First-principles data

We ran r2SCAN meta-GGA on ZnPb3Se4 in Pm-3m and found that its V/N is 27.2 Å³/atom.
When a Sn_Sb center (site 1 of 2) in ordered In0.75Ga0.25Sb in C2, monoclinic (1 in 12) is calculated with r2SCAN meta-GGA, the length of lattice vector a is 18.28 Å, the lattice parameter b is 3.194 Å, the c is 8.136 Å, the average distance from the impurity site to the 6 nearest atoms is 3.059 Å and the relative variation of the volume per atom is -0.152 %.
We ran DFT-LDA on a (11-20)-oriented Li4SrAs2 surface in R-3m, rhombohedral (10.9 Å film) and found that its specific surface energy is 0.92 J m⁻².
When Y substituting for Ca in CaSO4 in P6422 (1 in 6) is calculated with DFT-LDA (remark: doubtful: the moment doesn't fit the electron count, so bands are partly filled on this k-mesh), the theoretical maximum bandgap in the neighbourhood of the Fermi energy is 5.415 eV and the theoretical HOMO-LUMO gap is 0.000 eV.
We ran DFT (PBEsol) on silver hydrogen phosphate (Ag2HPO4) in P3112, trigonal and found that its ΔE_f is -1.25 eV per atom.
When Ag2CdSiS3Se in Cm is calculated with MS0, the theoretical energy band gap is 1.24 eV.
When a (001)-oriented Sn4OF6 surface in P212121, orthorhombic (8.0 Å film) is calculated with LAK, the E_vac − E_CBM is 2.09 eV.
We ran SevenNet-l3i5 (machine-learned potential) on a V_F^0 center in PbFCl-type CaFCl (48-atom cell, from the pure elements) and found that its E_form is 5.28 eV.
When a (001) thin film of CoNi2 (about 12 Å thick ({111} on the underlying cubic axes)) is calculated with HSE06 hybrid DFT, the electronic DOS in a window of about ±0.2 eV centered on the Fermi energy is 0.279 states/eV per atom, the spin polarization near E_F is -10.34 % and the maximum atom-resolved spin moment is 2.148 μB.
We ran r2SCAN+D4 on a V_Sb^0 center (site 4 of 4) in ordered Ga0.75Al0.25Sb in Pm, monoclinic (32-atom cell, from the pure elements) and found that its E_form is 3.64 eV.
When YLu3Si4 in Cm, monoclinic is calculated with r2SCAN+SOC, the electronic DOS in a window of about ±0.4 eV centered on the Fermi energy is 0.442 states/eV per atom and the ΔH_mix relative to YSi (Cmcm) and LuSi (Cmcm) is 8.362 meV/atom.
We ran BEEF-vdW on a Sb_Te center in ordered PbS0.25Se0.5Te0.25 in P2/m, monoclinic (1 in 4) (remark: doubtful: it includes the strain energy of another functional's geometry) and found that its ΔE_sub is 1.48 eV.
We ran optB88-vdW on a Ni_Zn center (site 1 of 4) in ordered Cd0.125Zn0.875O in Amm2, orthorhombic (1 in 14) and found that its total magnetic moment per cell is 2.031 μB and its maximum atom-resolved spin moment is 1.574 μB.
When the (010) surface of Pt6AuCu5 in Immm (10.9 Å film) is calculated with HSE06 hybrid DFT, the vacuum work function is 5.31 eV.
We ran r2SCAN+SOC on a neutral Pt vacancy (site 2 of 5) in RuPt14Pd in P4/mmm (32-atom cell) and found that its electronic DOS in a window of about ±0.4 eV centered on the Fermi energy is 1.351 states/eV per atom.
When Si substituting for Sb (next to 4 Sb and 6 Zr) in Zr3Sb4 in I4/mmm (25% Si) is calculated with r2SCAN+SOC, the electronic DOS in a window of about ±0.4 eV centered on the Fermi energy is 0.494 states/eV per atom.
When IrPdSi2 in Pmc21, orthorhombic is calculated with MACE-MPA-0 (machine-learned potential), the V/N is 14.7 Å³/atom.
We ran HSE06 hybrid DFT on a (010)-oriented Cd2HgTe3 surface in Cc, monoclinic (6.9 Å film) and found that its IP is 5.66 eV.
When a (110)-oriented CuSnSb2 surface in I-42d, tetragonal (6.5 Å film) is calculated with r2SCAN+SOC, the vacuum work function is 4.89 eV.
When a Sb_As center in Ga4N2PAs in Amm2, orthorhombic (1 in 6) is calculated with r2SCAN meta-GGA, the ΔE_sub is 1.80 eV.
We ran r2SCAN meta-GGA on ordered Y2PTe0.75Se0.25 in Imm2, orthorhombic and found that its electronic DOS in a window of about ±0.4 eV centered on the Fermi energy is 0.374 states/eV per atom and its ΔH_mix relative to Y2PTe (P63/mmc) and Y2PSe (P63/mmc) is 6.711 meV/atom.
When a Si_Ga center (site 2 of 3) in In3Ga3PAs5 in Cm, monoclinic (1 in 9) is calculated with SevenNet-0 (machine-learned potential), the ΔE_sub is 0.66 eV.
When a (010)-oriented VWAsP surface in Pmn21, orthorhombic (5.7 Å film) is calculated with rMS-RPBEl (remark: doubtful: it includes the strain energy of another functional's geometry), the specific surface energy is 2.07 J m⁻².
We ran DFT (PBEsol) on Hf3ZrN2 in C2/m and found that its electronic DOS in a window of about ±0.4 eV centered on the Fermi energy is 0.700 states/eV per atom.